hexagonal Rb₃BO₃ (space group P6₃/m) was studied in GGA-PBE, where its net magnetization equals 0.0 μB per atom.

orthorhombic MnCoPt (space group Imm2) was studied in r²SCAN, where its ρ equals 12.49 g/cm^3, its energy above the convex hull of competing phases equals 247 meV atom⁻¹, its cohesive energy (E_coh) equals 4.81 eV per atom and its density of states at the Fermi level equals 0.81 per eV per atom.

tetragonal Li₂ZnO₂ (space group P4̄m2) was studied in r²SCAN, where its bulk modulus K equals 113 GPa.

orthorhombic Ba₂OCl₂ (space group Ibam) was studied in r2SCAN+rVV10, where its enthalpy of formation equals -3.0 eV per atom.